Task: estimate the B2GP-PLYP-D3(BJ)//ωB97X-D3(BJ) result for gaseous Sb(CF3)3 (name: tris(trifluoromethyl)antimony) (remark: not checked against measurements).
Answer: IP_vert 10.83 eV, IE_ad 10.09 eV, EA (vertical) 0.30 eV, adiabatic electron affinity (EA_a) 1.35 eV and vertical detachment energy (VDE) of the anion 3.07 eV

Task: estimate the r2SCAN-D4//ωB97X-D3(BJ) result for gaseous NS (name: nitrogen monosulfide) (remark: not checked against measurements).
Answer: IP_vert 9.21 eV, IE_ad 9.14 eV, EA (vertical) 1.22 eV and vertical detachment energy (VDE) of the anion 1.60 eV